First-principles data

rhombohedral AsCa4In4Sb3 in R3m, No. 160 | PET-OMAD-S (machine-learned potential) | elastic constant C44: 35.62 GPa | highest zone-centre vibration of the computed cell: 196.7 cm⁻¹ | energy of mixing from CaInSb and CaInAs in the R3m structure: 7.704 meV/atom | Poisson's ratio (Hill average): 0.204 | longitudinal speed of sound in a polycrystal: 3.934 km/s | transverse speed of sound in a polycrystal: 2.399 km/s
tetragonal AlAsFe6N2 in I-42m, No. 121 | PET-OMat-S (machine-learned potential) | elastic constant C44: 63.27 GPa
trigonal SSeTeZn3 in P3m1, No. 156 | Stillinger-Weber (force field) | elastic constant C44: 29.62 GPa
rhombohedral Co5Pd2 in R-3m, No. 166 | EAM (force field) | elastic constant C44: 53.83 GPa | Poisson's ratio (Hill average): 0.348
trigonal AsIn3P2 in P-3m1, No. 164 | MACE-MPA-0 (machine-learned potential) | elastic constant C44: 37.83 GPa | Poisson's ratio (Hill average): 0.310
rhombohedral C2Hf3N3Zr2 in R3m, No. 160 | MACE-MPA-0 (machine-learned potential) | elastic constant C44: 178.5 GPa | Poisson's ratio (Hill average): 0.245
rhombohedral ordered Mg0.2Zn0.8S in R3m, No. 160 | PET-OMat-S (machine-learned potential) | elastic constant C44: 24.90 GPa | Poisson's ratio (Hill average): 0.303
PtNi3GeSi in P3m1 | PET-OMat-S (machine-learned potential) | elastic constant C44: 40.14 GPa | Poisson's ratio (Hill average): 0.399